r2SCAN gives CaIrCuGe2 (I-4m2) an unsigned quadrupole coupling constant (QCC) of Cu of 15.1 MHz, a highest Cu NQR frequency of 7.54 MHz, an EFG Vzz (Ge) of -6.64 ×10²¹ V/m², an asymmetry parameter of the electric field gradient at Ge of 0.48, an unsigned quadrupole coupling constant (QCC) of Ge of 31.5 MHz and a highest Ge NQR frequency of 5.15 MHz.
r2SCAN predicts that Hf2NbRh (P4/mmm) has an unsigned quadrupole coupling constant (QCC) of Nb of 49.2 MHz, a highest Nb NQR frequency of 8.21 MHz, an EFG Vzz (Rh) of 9.00 ×10²¹ V/m² and an asymmetry parameter of the electric field gradient at Rh of 0.00.
r2SCAN gives NbW5Mo2 (I4/mmm) an unsigned quadrupole coupling constant (QCC) of Mo of 1.10 MHz and a highest Mo NQR frequency of 0.327 MHz.
r2SCAN predicts that NbV2Ga2 (C2/m) has an unsigned quadrupole coupling constant (QCC) of V of 1.46 MHz, a highest V NQR frequency of 0.300 MHz, an EFG Vzz (Ga) of -7.94 ×10²¹ V/m², an asymmetry parameter of the electric field gradient at Ga of 0.60, an unsigned quadrupole coupling constant (QCC) of Ga of 32.8 MHz and a highest Ga NQR frequency of 17.4 MHz.